TiN (titanium(III) nitride) (space group No. 225), atomic nitrogen adsorbed on the (100) surface, unreconstructed vicinal (501) surface, steps along [010], 10.5 Å terraces, one N per 8.4 Å of step, N at the step bonded to 1 step-foot Ti and 1 step-edge Ti / PBEsol / vertical distance above the unrelaxed step edge: 0.01 Å / lateral offset from the unrelaxed step edge toward the lower terrace: 1.85 Å / nearest N–Ti separation: 1.80 Å